DFT results

| crystal | space group | case | theory | remark | result |
|---|---|---|---|---|---|
| extra Sn atom in OSG (SiCOH) with a CH3:Si ratio of 1:3 | - | averaged over the lowest-energy site in each cell | r²SCAN+rVV10 on r²SCAN geometries | not checked against measurements; the glass is a bond-switching model | transition level above valence band (+2/+1) 2.10 eV; transition level above valence band (+1/0) 2.94 eV |
| beta-Ga2O3 | C2/m | Fe on Ga's site next to Zn on Ga's site, in its lowest form at each charge | hybrid DFT (HSE06) | not checked against measurements | transition level above valence band (0/-1) 1.29 eV; pressure coefficient of the transition level's height above the valence band (0/-1) 21 meV/GPa; pressure coefficient of the transition level's depth below the conduction band (0/-1) 26 meV/GPa |
| rutile germanium(IV) oxide | P4₂/mnm | Ba_Ge defect | hybrid DFT (HSE06) | the host's gap may be too narrow | transition level above valence band (0/-1) 1.19 eV; transition level below conduction band (0/-1) 2.59 eV; transition level above valence band (-1/-2) 1.96 eV; transition level below conduction band (-1/-2) 1.82 eV |
| 4H-SiC | P63mc | C on Si's site next to a vacancy of Si, in its lowest form at each charge | DD-r²SCAN | the spin is unsure; its two charges lie on unlike sites or axes; not checked against measurements | transition level above valence band (0/-1) 1.65 eV; pressure coefficient of the transition level's height above the valence band (0/-1) -2 meV/GPa; pressure coefficient of the transition level's depth below the conduction band (0/-1) 5 meV/GPa |
| orthorhombic diantimony triselenide | Pnma | vanadium atom occupying a Sb lattice site, Wyckoff position 4c, coordinated by 5 Se at an average distance of 2.84 Å | hybrid DFT (HSE06) | less sure for a partly filled d or f shell; a charge may not be stable; this method missed its lab check | transition level above valence band (-1/-2) 1.40 eV; transition level below conduction band (-1/-2) 0.04 eV |
| sapphire (aluminum(III) oxide) | - | V_O–C_Al center, spin state with total moment 0 μB for defect charge +1 and 1 μB for defect charge 0, metastable form of the defect at charge 0 | HISS | one charge is never the lowest (negative U); this method missed its lab check | transition level above valence band (+1/0) 5.42 eV; transition level below conduction band (+1/0) 4.02 eV |
| monoclinic hafnium(IV) oxide | P2₁/c | Al_Hf–Al_Hf center, spin magnetic moments of 1 and 0 μB in charge states +1 and 0, respectively | DFT (r2SCAN) | the same atoms are lower as another defect; this method missed its lab check | transition level above valence band (+1/0) 0.18 eV; transition level below conduction band (+1/0) 4.41 eV |
| S-substitutional Mg in freestanding ML 2H-WS₂ | - | - | r²SCAN+rVV10 | such values missed their lab check | transition level above valence band (0/-1) 1.77 eV; transition level below conduction band (0/-1) 0.20 eV; transition level relative to the vacuum level (0/-1) -4.18 eV |
| BiSbTe₃ | P2/m | Si_Sb defect, chemically ordered alloy | r²SCAN+rVV10 with HSE06 band edges | an unsure finite-size correction; spin-orbit coupling matters here, and is left out; a charge may not be stable; this method missed its lab check | transition level above valence band (+1/-1) 0.10 eV; transition level below conduction band (+1/-1) 0.50 eV |
| wurtzite AlN | P63mc | Mg on Al's site next to Y on Al's site, in its lowest form at each charge | DD-r²SCAN | not checked against measurements | transition level above valence band (+1/0) 0.58 eV; pressure coefficient of the transition level's height above the valence band (+1/0) -3 meV/GPa; pressure coefficient of the transition level's depth below the conduction band (+1/0) 47 meV/GPa |
| one Sc interstitial in hydrogenated amorphous silicon carbide, a-SiC:H, at 42% H | - | averaged over the lowest-energy site in each cell | DD-PBE0 on r²SCAN geometries | not checked against measurements; the glass is a bond-switching model; charge or spin leaves the guest in some cells | transition level above valence band (+1/0) 2.13 eV |
| fluorite calcium difluoride | - | Na_Ca defect, spin magnetic moments of 1 and 0 μB in charge states 0 and -1, respectively | HISS | this method missed its lab check | transition level above valence band (0/-1) 1.73 eV; transition level below conduction band (0/-1) 8.87 eV |
| single interstitial Ni atom in a-Al₂SiO₅ | - | averaged over the lowest-energy site in each cell | DD-PBE0 on r²SCAN geometries | not checked against measurements; a learned potential made the glass; an electronic state is unsure | transition level above valence band (+3/+2) 0.12 eV |
| α-GeSe | Pnma | Sn on Se's site | DD-RSH-CAM | - | transition level above valence band (+2/0) 0.33 eV; transition level below conduction band (+2/0) 0.98 eV |
| sphalerite-type cadmium(II) telluride | - | Ti_Cd defect | r²SCAN+rVV10 with HSE06 band edges | spin-orbit coupling matters here, and is left out; less sure for a partly filled d or f shell; this method missed its lab check | transition level above valence band (+2/+1) 0.33 eV; transition level below conduction band (+2/+1) 1.25 eV; transition level above valence band (+1/0) 0.89 eV; transition level below conduction band (+1/0) 0.69 eV |
| rock-salt lead monoselenide | - | Bi_Pb defect | DD-RSH-CAM + a hydrogenic model with r²SCAN's band mass | spin-orbit coupling matters here, and is left out; this method missed its lab check | transition level above valence band (+1/0) 0.54 eV; transition level below conduction band (+1/0) 0.00 eV |